Simulation summary

orthorhombic O6 Si2 Sn1 [No. 21]; MS2; calculated E$_g$ 3.7 eV